DFT results

DD-RSH-CAM gives the point defect B_Al in ordered Ga₀.₁₂₅Al₀.₈₇₅N [Cm] (an ordered alloy, on the 4b site with 4 N neighbours at a mean 1.89 Å) a shortest B–N separation, defect charge +2 of 1.58 Å, a boron displacement from the lattice site in the +2 charge state of 0.18 Å, a shortest B–N separation, defect charge 0 of 1.65 Å and a boron displacement from the lattice site in the 0 charge state of 0.02 Å. r2SCAN predicts that the point defect Bᵢ in β-Si₃N₄ has a shortest B–N separation, defect charge +3 of 1.44 Å and a shortest B–N separation, defect charge -3 of 1.64 Å. HSE06 predicts that the point defect B_Ta in Ta₃N₅ [Cmcm] (on the 8f site with 6 N neighbours at a mean 2.09 Å) (remark: this charge state isn't settled) has a shortest B–N separation, defect charge +4 of 1.45 Å, a boron displacement from the lattice site in the +4 charge state of 1.07 Å, a shortest B–N separation, defect charge -2 of 1.47 Å and a boron displacement from the lattice site in the -2 charge state of 1.04 Å. HSE06 predicts that the point defect B_N in YAl₃N₄ [Cm] (an ordered alloy, on the 2a site with 2 Al + 2 Y neighbours at a mean 1.99 Å) has a shortest B–N separation, defect charge +5 of 1.50 Å, a boron displacement from the lattice site in the +5 charge state of 2.85 Å, a shortest B–N separation, defect charge +4 of 1.51 Å, a boron displacement from the lattice site in the +4 charge state of 2.75 Å, a shortest B–N separation, defect charge +2 of 1.30 Å and a boron displacement from the lattice site in the +2 charge state of 2.36 Å. r2SCAN gives B on Al's site in ScAl7N8 [Cm] (an ordered alloy, on the 4b site with 4 N neighbours at a mean 1.89 Å) (remark: this charge state isn't settled) a shortest B–N separation, defect charge +2 of 1.57 Å, a boron displacement from the lattice site in the +2 charge state of 0.29 Å, a shortest B–N separation, defect charge +1 of 1.50 Å and a boron displacement from the lattice site in the +1 charge state of 0.51 Å. r2SCAN gives the point defect Bᵢ in InN a shortest B–N separation, defect charge +3 of 1.51 Å. HSE06 gives the point defect B_N in AlN (remark: this charge state isn't settled) a shortest B–N separation, defect charge +4 of 1.48 Å, a boron displacement from the lattice site in the +4 charge state of 1.88 Å, a shortest B–N separation, defect charge +3 of 1.56 Å, a boron displacement from the lattice site in the +3 charge state of 1.87 Å, a shortest B–Al separation, defect charge +1 of 2.12 Å and a boron displacement from the lattice site in the +1 charge state of 0.02 Å. r2SCAN gives the point defect B_Al in ordered In₀.₁₂₅Al₀.₈₇₅N [Cm] (an ordered alloy, on the 4b site with 4 N neighbours at a mean 1.89 Å) a shortest B–N separation, defect charge +1 of 1.50 Å and a boron displacement from the lattice site in the +1 charge state of 0.55 Å.